At the RPBE level, TiAl (P4/mmm) (L10 structure, in hydrostatic tension) shows a hydrostatic tensile stress (at 0.8% mean linear strain) of 2.47 GPa, a hydrostatic tensile stress (at 2% mean linear strain) of 5.72 GPa, a hydrostatic tensile stress (at 4% mean linear strain) of 10.1 GPa, a hydrostatic tensile stress (at 6% mean linear strain) of 13.3 GPa, a hydrostatic tensile stress (at 8% mean linear strain) of 15.7 GPa and a hydrostatic tensile stress (at 10% mean linear strain) of 17.3 GPa.